Calculated properties

At the DFT-PBEsol level, Cr2AlAs (space group P21) shows a shortest distance between two atoms of 2.318 Å.

According to DFT-PBEsol, Zr4CN3 (space group C2/m) has a shortest distance between two atoms of 2.277 Å.

At the DFT-PBEsol level, HfTiO4 (space group C2/m) shows a shortest distance between two atoms of 1.929 Å.

At the DFT-r2SCAN level, GeSe2O6 (space group P21/c) shows a shortest distance between two atoms of 1.716 Å.

According to DFT (LDA), RuNi (space group C2/m) has a shortest distance between two atoms of 2.500 Å.

According to DFT-PBE, BaS2 (space group C2/c) has a shortest distance between two atoms of 2.134 Å.

At the DFT-PBEsol level, PtAu3 (space group C2/m) shows a shortest distance between two atoms of 2.826 Å.

At the DFT-PBE level, ScInN2 (space group C2/m) shows a shortest distance between two atoms of 2.248 Å.

According to DFT-PBE, Ni3Al2Sb2 (space group Cm) has a shortest distance between two atoms of 2.459 Å.

At the DFT-PBEsol level, Hf4ZrC5 (space group C2/m) shows a shortest distance between two atoms of 2.299 Å.

According to DFT-PBEsol, Co5Ni (space group P2/m) has a shortest distance between two atoms of 2.432 Å.

At the DFT-PBE level, Mg2Zn (space group C2/c) shows a shortest distance between two atoms of 2.918 Å.

At the DFT-PBEsol level, Mg3Zn2O5 (space group C2/m) shows a shortest distance between two atoms of 2.100 Å.

At the DFT-PBEsol level, PtNi6 (space group C2/m) shows a shortest distance between two atoms of 2.419 Å.

According to DFT-PBEsol, YScIn2N4 (space group Cm) has a shortest distance between two atoms of 2.218 Å.

According to DFT-PBEsol, ScCu3In2O6 (space group C2/m) has a shortest distance between two atoms of 1.821 Å.

At the DFT-PBEsol level, MoGeSi (space group C2/m) shows a shortest distance between two atoms of 2.582 Å.

According to DFT-PBE, C2/c FeSiO3 clinopyroxene has a shortest distance between two atoms of 1.629 Å.

At the DFT-PBEsol level, Zr3MoC4 (space group C2/m) shows a shortest distance between two atoms of 2.221 Å.

At the DFT-PBE level, NaY2ScS4 (space group C2/m) shows a shortest distance between two atoms of 2.667 Å.

At the DFT-PBEsol level, VCo2NiSi2 (space group P21/m) shows a shortest distance between two atoms of 2.204 Å.

According to DFT (LDA), Na3Pb2 (space group C2/m) has a shortest distance between two atoms of 3.243 Å.

At the DFT-PBE level, thortveitite-type Mg2As2O7 (space group C2/m) shows a shortest distance between two atoms of 1.693 Å.

According to DFT-PBE, HfZrN2 (space group C2/m) has a shortest distance between two atoms of 2.247 Å.

According to DFT-PBEsol, MnCoGe2 (space group C2/m) has a shortest distance between two atoms of 2.328 Å.

At the DFT-PBE level, HfZrO4 (space group P21/m) shows a shortest distance between two atoms of 2.070 Å.

At the DFT-PBEsol level, MgGeO3 (space group C2/m) shows a shortest distance between two atoms of 1.736 Å.

According to DFT-PBE, HfTiSi4 (space group C2/m) has a shortest distance between two atoms of 2.366 Å.

At the DFT-PBEsol level, Sc2AlInN4 (space group Cm) shows a shortest distance between two atoms of 2.095 Å.

At the DFT-PBE level, Au2InSb (space group P21/m) shows a shortest distance between two atoms of 2.850 Å.

At the DFT-PBEsol level, In3GaAs4 (space group Cm) shows a shortest distance between two atoms of 2.455 Å.

According to DFT-PBEsol, GeTi2O6 (space group C2) has a shortest distance between two atoms of 1.749 Å.